According to r2SCAN+U, FeSnF4 (space group P-1) has a TN of 27 K, a mean-field transition temperature TMF of 47 K, a θCW of -48 K, a magnon energy bandwidth of 6.1 meV, a spin-wave velocity along the fastest direction of 2.5 km/s and a lowest magnon velocity of 1.0 km/s.